Calculated properties

P at the Σ9 (111)/(-1-15)[1-10] ATGB of fcc Cu, one solute atom per 1.00 nm² | DFT-r2SCAN (remark: this method missed its lab check) | energy change on moving the solute from a substitutional site in bulk Cu to the most stable segregation site -0.50 eV